First-principles data

formula; symmetry; system; theory; remark; surface energy γ [J m-2]
silver carbonate; P21/m; (001) slab, 5.0 Å film; LAK; doubtful: it includes the strain energy of another functional's geometry; 0.56
LiIr3; Imm2; (100) slab, 6.7 Å film; PET-OMat-S (machine-learned potential); -; 2.50
tetragonal lithium indium oxide; -; (110) slab, 6.1 Å film; r2SCAN meta-GGA; -; 1.58
rock salt barium sulfide; -; (110) slab, 6.7 Å film; PBE+D3(BJ); doubtful: it includes the strain energy of another functional's geometry; 0.89